Calculated properties

Calculations on TiSSe (P3m1, #156) with r²SCAN+rVV10 yield a mean atomic volume of 20.7 A^3/atom.